Calculated properties

formula & symmetry & system & theory & result \\
\hline
bixbyite In2O3 & Ia-3 & Mo on In's site next to interstitial O, charge 0, spin 1/2, on the In site with 6 O at a mean 2.19 Å, about C1 symmetry & PBEsol on HSE06 geometries & total indium spin population 0.14 electrons; total molybdenum spin population 0.59 electrons; total oxygen spin population 0.28 electrons \\
InP (indium phosphide) & - & indium vacancy complexed with nitrogen on the phosphorus site, net charge -2, electron spin 1/2, roughly Cs local symmetry & HSE06 & total indium spin population 0.04 electrons; total nitrogen spin population 0.00 electrons; total phosphorus spin population 0.96 electrons \\